DFT results

compound & symmetry & case & theory & result \\
\hline
LaNi$_{4}$Si & #65 & in the unit cell of LaNi$_{4}$Co & r2SCAN & density of states within about 0.2 eV of the Fermi level 0.601 states/eV per atom \\
WV$_{2}$S$_{4}$Se$_{2}$ & #156 & - & r2SCAN+D3(BJ) & density of states within about 0.2 eV of the Fermi level 0.218 states/eV per atom; spin polarisation near the Fermi level -48.66 %; largest spin moment on one atom 1.032 μB \\